Calculated properties

We ran PET-OMat-S (machine-learned potential) on the (10-10) facet of NiCu2Al3 intermetallic [P-3m1, No. 164] (7.1 Å film) and found that its surface energy σ is 1.29 J m⁻².
When the (010) facet of TaV2W3 intermetallic [Cmmm, No. 65] (8.9 Å film) is calculated with PET-OMat-S (machine-learned potential), the surface energy σ is 2.78 J m⁻².
When the Sr4As2O (100) surface [I4/mmm, No. 139] (4.8 Å film) is calculated with PBEsol, the surface energy σ is 0.60 J m⁻².
We ran LDA on the B1 zirconium nitride (001) surface (13.8 Å film) (remark: doubtful: it includes the strain energy of another functional's geometry) and found that its surface energy σ is 1.81 J m⁻².
We ran revPBE on the Al4P2AsSb (11-20) surface [R3m, No. 160] (8.1 Å film) (remark: doubtful: it includes the strain energy of another functional's geometry) and found that its surface energy σ is 0.58 J m⁻².
When the (100) surface of CoAsP [P21] (5.2 Å film) is calculated with PET-OMat-S (machine-learned potential), the surface energy σ is 0.80 J m⁻².
We ran LDA on the rhombohedral bismuth (11-20) surface (9.1 Å film) and found that its surface energy σ is 0.53 J m⁻². In the lab, Bi (phase not stated) shows a mean surface energy of 0.55 J/m² (523 K, approximate value).
We ran optB88-vdW on the (0001) facet of ReRu3 intermetallic [P63/mmc, No. 194] (4.3 Å film) (remark: doubtful: it includes the strain energy of another functional's geometry) and found that its surface energy σ is 2.78 J m⁻².
When the (10-10) surface of Ta2NbN3 [P-62m] (13.5 Å film) is calculated with PBEsol, the surface energy σ is 3.55 J m⁻².
We ran PBE on the (10-10) facet of AlN (aluminum nitride) (16.2 Å film) (remark: doubtful: it includes the strain energy of another functional's geometry) and found that its surface energy σ is 2.20 J m⁻².
When the (100) facet of TiSi (titanium monosilicide) [Cmmm, No. 65] (9.1 Å film) is calculated with PBE, the surface energy σ is 1.58 J m⁻².
We ran revPBE on the (11-20) facet of NbAlMo intermetallic [P3m1, No. 156] (4.5 Å film) (remark: doubtful: it includes the strain energy of another functional's geometry) and found that its surface energy σ is 2.15 J m⁻².
When the (110) surface of V2N [I41/amd] (7.0 Å film) is calculated with PBEsol, the surface energy σ is 3.09 J m⁻².
When the (100) facet of scandium indium nitride Sc3In2N5 [C2/m, No. 12] (9.2 Å film) is calculated with SevenNet-l3i5 (machine-learned potential), the surface energy σ is 1.66 J m⁻².
We ran PBE+rVV10L on the Nb2SC MAX phase (11-20) surface [P63/mmc, No. 194] (8.2 Å film) (remark: doubtful: it includes the strain energy of another functional's geometry) and found that its surface energy σ is 2.24 J m⁻².
When the (100) facet of Ti3Nb intermetallic [I4/mmm, No. 139] (5.9 Å film) is calculated with PBEsol, the surface energy σ is 1.90 J m⁻².
When the (110) facet of vanadium titanium tantalum carbide VTiTaC3 [I4mm, No. 107] (8.6 Å film) is calculated with PBEsol, the surface energy σ is 1.60 J m⁻².
When the (100) facet of Ag2S (silver sulphide) [P43212, No. 96] (8.9 Å film) is calculated with r²SCAN, the surface energy σ is 0.34 J m⁻².
We ran r²SCAN+D3(BJ) on the Ga5P2As3 (100) surface [Imm2, No. 44] (7.9 Å film) (remark: doubtful: it includes the strain energy of another functional's geometry) and found that its surface energy σ is 0.93 J m⁻².
When the wurtzite mercury selenide (11-20) surface (10.9 Å film) is calculated with PET-MAD-S 1.6 (machine-learned potential), the surface energy σ is 0.19 J m⁻².
We ran PBE+D3(BJ) on the (001) surface of KF [Fm-3m] (16.3 Å film) (remark: doubtful: it includes the strain energy of another functional's geometry) and found that its surface energy σ is 0.33 J m⁻².
We ran PBE on the (11-20) surface of MnCoPb [P63/mmc] (4.5 Å film) and found that its surface energy σ is 0.50 J m⁻².
When the (110) facet of CoPd intermetallic [Pmmm, No. 47] (6.4 Å film) is calculated with MEAM (force field), the surface energy σ is 1.73 J m⁻².
We ran LDA (VWN) on the (100) facet of PtNi2Al3 intermetallic [Cmmm, No. 65] (8.3 Å film) (remark: doubtful: it includes the strain energy of another functional's geometry) and found that its surface energy σ is 1.66 J m⁻².